Computed values

r²SCAN gives rhombohedral YInB2O6 (R-3) (temperature: 300 K) a lattice thermal conductivity along the a axis of 11 W/m-K, a κL along b of 11 W/m-K and a phonon thermal conductivity parallel to c of 9.4 W/m-K.
r²SCAN gives K2HgO2 (I4/mmm) (at 300 K) a phonon thermal conductivity of 3.4 W/m-K, a lattice thermal conductivity κ_pure of isotopically pure material of 3.4 W/m-K, a polycrystalline lattice thermal conductivity (100 nm grain size) of 2.3 W/m-K, a thermal diffusivity α (lattice only) of 2.0 mm²/s, a ρc_v of 1.74 MJ/(m³ K) and a heat-capacity-weighted anharmonic linewidth (% of frequency) of 4.0.
r²SCAN predicts that Cu2ScInO4 (P-3m1) (at 300 K) has a phonon thermal conductivity of 23 W/m-K, a lattice thermal conductivity κ_pure of isotopically pure material of 24 W/m-K, a polycrystalline lattice thermal conductivity (100 nm grain size) of 11 W/m-K, a thermal diffusivity α (lattice only) of 9.2 mm²/s, a ρc_v of 2.50 MJ/(m³ K) and a heat-capacity-weighted anharmonic linewidth (% of frequency) of 1.2.
r²SCAN predicts that Sr3CoON2 (P4/mmm) (at 300 K) has a lattice thermal conductivity along the a axis of 5.3 W/m-K, a κL along b of 5.3 W/m-K and a phonon thermal conductivity parallel to c of 6.1 W/m-K.
r²SCAN predicts that orthorhombic Cr2MoSi6 (C222) (temperature: 600 K) has a phonon thermal conductivity of 9.2 W/m-K, a lattice thermal conductivity κ_pure of isotopically pure material of 9.4 W/m-K, a polycrystalline lattice thermal conductivity (100 nm grain size) of 7.1 W/m-K, a thermal diffusivity α (lattice only) of 2.9 mm²/s, a ρc_v of 3.22 MJ/(m³ K) and a heat-capacity-weighted anharmonic linewidth (% of frequency) of 0.94.
r2SCAN+U predicts that tetragonal UCaLiF8 (I-4) (temperature: 300 K) has a phonon thermal conductivity of 1.9 W/m-K, a lattice thermal conductivity κ_pure of isotopically pure material of 1.9 W/m-K, a polycrystalline lattice thermal conductivity (100 nm grain size) of 1.5 W/m-K, a thermal diffusivity α (lattice only) of 0.71 mm²/s, a ρc_v of 2.60 MJ/(m³ K) and a heat-capacity-weighted anharmonic linewidth (% of frequency) of 6.6.
r2SCAN+U predicts that orthorhombic MnFeP2O8 (Pmn21) (temperature: 600 K) has a phonon thermal conductivity of 2.5 W/m-K, a lattice thermal conductivity κ_pure of isotopically pure material of 2.5 W/m-K, a polycrystalline lattice thermal conductivity (100 nm grain size) of 2.2 W/m-K, a thermal diffusivity α (lattice only) of 0.81 mm²/s, a ρc_v of 3.10 MJ/(m³ K) and a heat-capacity-weighted anharmonic linewidth (% of frequency) of 4.6.
r2SCAN+U predicts that tetragonal RhFeMgO4 (P4122) (temperature: 300 K) has a phonon thermal conductivity of 34 W/m-K, a lattice thermal conductivity κ_pure of isotopically pure material of 34 W/m-K, a polycrystalline lattice thermal conductivity (100 nm grain size) of 12 W/m-K, a thermal diffusivity α (lattice only) of 12 mm²/s, a ρc_v of 2.87 MJ/(m³ K) and a heat-capacity-weighted anharmonic linewidth (% of frequency) of 0.55.